[DFT-PBEsol] B diffusion along the (112̄3)[11̄00] symmetric tilt grain boundary in hcp Ru (remark: the same calculation in r2SCAN missed its lab check): solute segregation energy from the preferred site in bulk ruthenium (negative for binding) = -2.26 eV